Formula & Symmetry & Case & Functional & Result \\
\hline
Ge3Si3N8 & R3 & -3% uniaxial strain along [0001] & DFT (LDA) & directional harmonic mean hole mass ⟨1/m$_h$*⟩⁻¹ 1.241 m₀ \\
LaAg2SbO2Se2 & P4mm & - & SevenNet-0 (machine-learned potential) & cell volume per atom 19.9 Å^3/atom \\
Ba2SeH2 & I4/mmm & +1.6% uniaxial strain along [100] & PET-MAD-S 1.6 (machine-learned potential) & E(ε) − E(0) 1.418 meV/atom; uniaxial stress (tension positive) 1.175 GPa \\
tetragonal NpFe$_2$Si$_2$ & I4/mmm & +1.5% biaxial strain in the (001) plane & SCAN+rVV10 & mean density of states in a window of roughly ±0.2 eV centred on E$_F$ 0.652 states/eV per atom; spin polarisation in the vicinity of the Fermi level 39.67 %; largest local magnetic moment (spin contribution) 3.110 Bohr magnetons \\